Task: estimate the r2SCAN meta-GGA result for the N interstitial in PbZrO3 (space group #55) (remark: the guest may have taken a host atom's site).
Answer: Bader charge of the N atom (defect charge -3) -1.61 e